Simulation summary

When the recoil ejection of SiHF from the surface of (100) face of silicon, 2×1 reconstructed and covered with one hydrogen per dimer atom, after gaining 0.8 HF units per square nanometer (COM kick to SiHF along the outward normal, E_recoil = 6.135 eV, 2 Si-Si bonds to slab, group's Si at depth 1.34 Å from topmost atom, A_cell = 1.18 nm², T = 0 K, one run) is calculated with r²SCAN molecular dynamics, the maximum restoring force on SiHF is 3.58 eV/Å, the increase in SiHF height at maximum force F_max is 1.07 Å, the polar emission angle of SiHF on clearing the surface is 6 deg, the in-plane translational energy of SiHF on leaving the surface is 0.00 eV, the rovibrational kinetic energy of SiHF as it clears the surface is 0.20 eV and the total kinetic energy of the slab atoms at the moment the SiHF comes clear is 0.72 eV.